[transition-state theory on rev-vdW-DF2//r2SCAN+rVV10] bare tungsten(110), reaction [C5H13O2Si]* + Hf(OtBu)4 → OtBu* + [C5H13O2Si]Hf(OtBu)3* (Hf(OtBu)4 = tetrakis(tert-butoxo)hafnium) at a full inhibitor layer of trimethoxy(propyl)silane (bound by Si(nPr)(OMe)3 → SiC5H13O2* + CH2O* + ½ H2; 2.0 per nm²), in-plane cell area 1.48 nm², pressure of the gas 10 Pa (remark: not checked against measurements; from a constrained structure, not a true saddle; the final products' energy is unknown; with estimated vibrations): log10 of the net rate per site in s⁻¹, ignoring competing reactions (150 °C) = -61.0, log10 of the net rate per site in s⁻¹, ignoring competing reactions (250 °C) = -50.8, log10 of the net rate per site in s⁻¹, ignoring competing reactions (350 °C) = -43.8
[transition-state theory on r2SCAN+rVV10] amorphous Si3N4 with 4.3×10¹⁴ cm⁻² NH2 and 4.3×10¹⁴ cm⁻² NH, reaction [CHO2]* + Ru(tmm)(CO)3 → [CHO2]Ru(tmm)(CO)2* + CO (Ru(tmm)(CO)3 = tricarbonyl(trimethylenemethane)ruthenium) at a full inhibitor layer of HCOOH (bound by HCOOH + NH2* → CHO2* + NH3; 4.3 per nm²), in-plane cell area 1.16 nm², pressure of the gas 10 Pa (remark: not checked against measurements; an unconfirmed saddle; its edge-sharing tetrahedra may be unusually reactive; one patch of a glass that a learned potential made; the slab has a lower form; with estimated vibrations): log10 of the net rate per site in s⁻¹, ignoring competing reactions (150 °C) = -15.6, log10 of the net rate per site in s⁻¹, ignoring competing reactions (250 °C) = -12.6, log10 of the net rate per site in s⁻¹, ignoring competing reactions (350 °C) = -10.6
[transition-state theory on HSE06-D3(BJ)//r2SCAN+rVV10] amorphous SiO2 with 4.1×10¹⁴ OH/cm², reaction O-H* + Hf(OtBu)4 → O-Hf(OtBu)3* + tBuOH (Hf(OtBu)4 = tetrakis(tert-butoxo)hafnium) at a full inhibitor layer of trimethoxy(propyl)silane (bound by Si(nPr)(OMe)3 + H* → SiC5H13O2* + CH4O; 2.8 per nm²), less one molecule per cell,, in-plane cell area 1.45 nm², pressure of the gas 10 Pa (remark: not checked against measurements; crowded by its periodic images; one patch of a glass that a learned potential made; the slab has a lower form; with estimated vibrations): log10 of the net rate per site in s⁻¹, ignoring competing reactions (150 °C) = -19.4, log10 of the net rate per site in s⁻¹, ignoring competing reactions (250 °C) = -17.4, log10 of the net rate per site in s⁻¹, ignoring competing reactions (350 °C) = -16.1
[transition-state theory on optB88-vdW//r2SCAN+rVV10] amorphous Al2O3 with 7.2×10¹⁴ OH/cm², reaction OH* + iPrOH → OiPr* + H2O (iPrOH = isopropanol), in-plane cell area 1.11 nm², pressure of the gas 10 Pa (remark: r2SCAN+rVV10 missed its lab check on sticking probabilities; one patch of a glass that a learned potential made; the slab has a lower form): log10 of the net rate per site in s⁻¹, ignoring competing reactions (150 °C) = 1.9, log10 of the net rate per site in s⁻¹, ignoring competing reactions (250 °C) = 2.1, log10 of the net rate per site in s⁻¹, ignoring competing reactions (350 °C) = 1.6, log10 of the net rate per site in s⁻¹, ignoring competing reactions (450 °C) = 1.3
[transition-state theory on r2SCAN+rVV10] bare ruthenium(0001), reaction [C6H5N]H* + AlEt3 → [C6H5N]AlEt2* + C2H6 (AlEt3 = triethylaluminium) at a full inhibitor layer of aniline (bound by aniline → C6H6N* + ½ H2; 1.9 per nm²), in-plane cell area 1.57 nm², pressure of the gas 10 Pa (remark: not checked against measurements; a higher saddle may lie on the way; with estimated vibrations): log10 of the net rate per site in s⁻¹, ignoring competing reactions (150 °C) = -0.7, log10 of the net rate per site in s⁻¹, ignoring competing reactions (250 °C) = 1.9, log10 of the net rate per site in s⁻¹, ignoring competing reactions (350 °C) = 3.4